Calculated properties

r²SCAN+U+rVV10 shifted to the HSE06 gap predicts that monoclinic Sn₂VF₆ [C2/m] has a refractive index at long wavelengths of 1.85, an electronic permittivity of 3.44, a refractive index at 589 nm of 1.93, a birefringence at long wavelengths of 0.083, a birefringence at 589 nm of 0.088 and an onset of direct absorption at 1 per μm of 2.64 eV.
r²SCAN+rVV10 shifted to the HSE06 gap predicts that rhombohedral As₂Te₃ has a refractive index at long wavelengths of 6.92, an electronic permittivity of 48.0, a refractive index at 589 nm of 5.40, a birefringence at long wavelengths of 0.729, a birefringence at 589 nm of 1.001 and an onset of direct absorption at 1 per μm of 0.64 eV. Measurements on As2Te3 (phase not stated) find a refractive index of 3.8 (film, wavelength 1-8 um).